Calculated properties

Crystal & System & Functional & Remark & Ni 2p3/2 BE shift from the substrate signal [eV] \\
\hline
bare, unpassivated NiSi(010) (space group No. 62, Pnma setting, b shortest) & surface Ni atom (bonded to H and 4 Si, and to Si of the adsorbate; 0.1 Å above the adsorbate-free surface's top heavy atom) beside reacted SiH2 (split into SiH (on Ni and Si) and H (on Ni)), areal coverage of 0.89 per square nanometer & PBEsol ΔSCF on r2SCAN+rVV10 geometries & its lab check passed, but had no case like this; the thin slab distorts; the surface is metastable, as it has a lower form; other products may be lower & -0.23 \\